Computed values

alpha-NiS (P63/mmc) | DFT (LDA) | density of states within about 0.2 eV of the Fermi level: 0.598 states/eV per atom | mean Fermi velocity: 3.680 10⁵ m/s
ilmenite MgSnO3 | SevenNet-l3i5 (machine-learned potential) | formation energy: -2.08 eV/atom